crystal; symmetry; functional; bulk modulus B [GPa]
monoclinic Mn3CoNi2 intermetallic; C2/m; r2SCAN; 140
hexagonal CrRhAs (chromium rhodium arsenide); P-62m; r2SCAN; 161
monoclinic Fe3GaAl2 intermetallic; C2/m; r2SCAN; 142
triclinic Co2As2O5; P-1; r2SCAN+U; 47